With r2SCAN+rVV10, we obtain for Sn2Sb2Se5 (space group P-3m1) a heat of formation of -0.34 eV per atom. In experiments on Sn2Sb2Se5 (phase not stated), the formation enthalpy is -338.6 kJ/mol (298 K, EMF).
With DFT (r2SCAN), we obtain for the zirconium titanium carbide ZrTi4C5 (space group R-3m) (no spin) a heat of formation of -0.94 eV per atom.